1. monoclinic Sr8AsN4 (space group C2/m): r2SCAN+rVV10 enthalpy of formation -0.83 eV atom⁻¹
2. VFe4Ge (space group C2/m): DFT-r2SCAN electron occupation of the 4p subshell per germanium atom 3.3, Ge 4p-band center vs. E_F (occupied states) -4.47 eV
3. monoclinic NaAc2NbO6 (space group P2_1/c): DFT-r2SCAN E above hull 0.0 meV per atom, E_coh 6.43 eV atom⁻¹, ρ 7.60 g/cm3, heat of formation with spin-orbit effects included -3.265 eV atom⁻¹
4. tetragonal Ba5Nd8Mn4O21 (space group I4/m): r2SCAN+U modulus of elasticity in shear 53.1 GPa, modulus of elasticity 138 GPa, Poisson's coefficient ν 0.30, ρ 6.61 g/cm3, K 114 GPa, elastic anisotropy (universal index) 0.26